Formula; Space group; System; Method; Change of the net moment by a vacancy [μB]
full-Heusler Fe2TaAl; Fm-3m; neutral Fe vacancy; r2SCAN meta-GGA; 1.25
LiMg3NiO5; Cm; neutral point defect V_O; r2SCAN+U; 0.00